Calculated properties

According to r²SCAN molecular dynamics, the recoil ejection of Cu from the surface of copper (111) (clean starting surface, added hydrogen coverage 27.3 nm⁻²) (kick along the outward normal to the Cu atom, which has 9 Cu-Cu and 4 Cu-H bonds to the surface and lies 0.98 Å below the highest atom, 0.66 nm² cell at 0 K, one trajectory after a recoil of 6.027 eV) (remark: may be off, as the trajectory didn't conserve energy well) has a ΔE$_{pot}$(t = 13.58 fs) of 0.11 eV, a ΔE$_{pot}$(t = 24.33 fs) of 0.41 eV, a ΔE$_{pot}$(t = 37.48 fs) of 1.09 eV, a ΔE$_{pot}$(t = 50.68 fs) of 2.01 eV, a ΔE$_{pot}$(t = 66.08 fs) of 2.95 eV and a ΔE$_{pot}$(t = 83.69 fs) of 3.64 eV.
According to r²SCAN molecular dynamics, one impact of a neutral 25 eV Ar atom on pristine Ru(0001) (incident along the normal, on a line that passes 0.77 Å from Ru at the top and 1.30 Å from Ru 2.0 Å below the top, slab at 0 K, depths below the host's highest atom, negative above it) (remark: one trajectory, not a mean) has a ΔE$_{pot}$(t = 1.2 fs) of -0.03 eV, a ΔE$_{pot}$(t = 7.1 fs) of -0.02 eV, a ΔE$_{pot}$(t = 13 fs) of 0.16 eV, a ΔE$_{pot}$(t = 19 fs) of 1.33 eV, a ΔE$_{pot}$(t = 25.5 fs) of 10.04 eV and a ΔE$_{pot}$(t = 28.6 fs) of 15.62 eV.
According to r²SCAN molecular dynamics, one impact of a neutral 5 eV F atom on fluorinated m-HfO$_2$(-111) slab with F coverage of 18.3 nm⁻² (incident along the normal, aimed at a point 0.1 Å from the highest Hf atom, on a line that passes 0.54 Å from F 1.8 Å above the top and 0.10 Å from Hf at the top, slab at 0 K, depths below the host's highest atom, negative above it) (remark: the total energy wasn't well conserved; one trajectory, not a mean) has a ΔE$_{pot}$(t = 1.3 fs) of -0.02 eV, a ΔE$_{pot}$(t = 10.1 fs) of -0.07 eV, a ΔE$_{pot}$(t = 19 fs) of 0.96 eV, a ΔE$_{pot}$(t = 23.7 fs) of 2.34 eV, a ΔE$_{pot}$(t = 35.1 fs) of 0.69 eV and a ΔE$_{pot}$(t = 54.6 fs) of 2.64 eV.
According to r²SCAN molecular dynamics, one impact of a neutral 25 eV Kr atom on (2×1)-reconstructed silicon (100) surface with one fluorine atom bonded to each dimer atom (incident along the normal, aimed at a point 0.1 Å from the highest Si atom, on a line that passes 0.59 Å from F 1.5 Å above the top and 0.10 Å from Si at the top, slab at 0 K, depths below the host's highest atom, negative above it) (remark: one trajectory, not a mean) has a ΔE$_{pot}$(t = 69.9 fs) of 8.59 eV, a ΔE$_{pot}$(t = 180.5 fs) of 17.82 eV, a ΔE$_{pot}$(t = 303.5 fs) of 13.90 eV, a ΔE$_{pot}$(t = 411.5 fs) of 12.60 eV, a ΔE$_{pot}$(t = 519.5 fs) of 11.35 eV and a ΔE$_{pot}$(t = 561.5 fs) of 10.54 eV.